| Crystal | Space group | System | observed | Method | Remark | Computed band gap [eV] |
|---|---|---|---|---|---|---|
| ZrBi2CaO6 | R3 | at a pressure of 8 GPa | - | WC | - | 3.09 |
| Sc8Ge4TeSe3 | R-3m | - | - | hybrid DFT (HSE06) | - | 0.00 |
| Pu4SeS3 | Pm-3m | biaxial ε∥ = +2.4%, (001) plane | - | DFT (r2SCAN) | - | 0.00 |
| Pb2Cd2Se3Te | P3m1 | constrained to the Cd2Hg2Se3Te lattice | - | hybrid DFT (HSE06) | - | 1.19 |
| Al2CaTe4 | I422 | biaxial ε∥ = +2%, (110) plane | - | hybrid DFT (HSE06) | - | 2.05 |
| hexagonal nickel nitride | - | - | - | HISS | - | 0.00 |
| Pb2Sn2GeSTe4 | Imm2 | biaxial ε∥ = +1%, (001) plane | - | HSE06@PBE | - | 0.89 |
| Cu4Cr | P-1 | - | - | DFT-PBEsol | not the ground state | 0.00 |
| MoTi3N4 | R-3m | - | - | DFT (r2SCAN) | - | 0.00 |
| PbCdSn2TeSe3 | Pmm2 | - | - | hybrid DFT (HSE06) | - | 0.00 |
| Al2Ga3Zr3 | Pmmm | biaxial ε∥ = -0.75%, (100) plane | - | hybrid DFT (HSE06) | - | 0.00 |
| CoCu | P-3m1 | at 15 GPa | - | DFT (LDA) | - | 0.00 |
| Pt3Hf2SSe9 | Cm | - | - | r2SCAN+rVV10 | - | 0.70 |
| Bi5SbS4Te5 | P3m1 | +2% biaxial strain in the (0001) plane | - | r2SCAN0 | - | 1.32 |
| ZnCu2SiS3Te | Cm | Cm configuration, 50% heteroatomic pairs | - | evGW0@r2SCAN | - | 1.67 |
| Ni3Pd2PtMn4 | P4mm | - | - | hybrid DFT (HSE06) | doubtful: it relaxed to a cell whose proportions differ from the given one's by over 8% | 0.00 |
| Ta2CoCu | I4/mmm | - | - | DFT-PBEsol | - | 0.00 |
| CdLiSeH | R-3m | - | - | PBEsol+D3(BJ) | - | 1.69 |
| Ir2Ni | Cmcm | - | - | hybrid DFT (HSE06) | - | 0.00 |
| Sc5Sb4Se | I4/m | +1.5% uniaxial deformation along [100] | - | M11-L | - | 0.00 |
| NbZrCN | Pmma | biaxial ε∥ = +1%, (001) plane | - | DFT-PBEsol | - | 0.00 |
| Ir2W | C2/m | - | - | hybrid DFT (HSE06) | - | 0.00 |
| ZrNbCr2Ge2 | P4mm | - | - | LDA+SOC | - | 0.00 |
| MgTe (magnesium telluride) | I4/m | - | MgTe (zincblende, F-43m): band gap 3.4 eV (direct, low temperature) | hybrid DFT (HSE06) | - | 2.38 |